We ran ωB97X-D3(BJ) on gaseous WBr⁺ (quintet, cation of: tungsten monobromide) and found that its tungsten–bromine distance is 2.295 Å.
We ran PBE0-D3(BJ) on gaseous WOBr2 (remark: a ground state's spin is unsure) and found that its tungsten-bromine bond length (central atom to ligand atom) is 2.406 Å, its tungsten-oxygen bond length (central atom to ligand atom) is 1.668 Å, its IAO partial charge of the central W atom is 1.17 e and its Q_Bader(W), central atom is 1.87 e.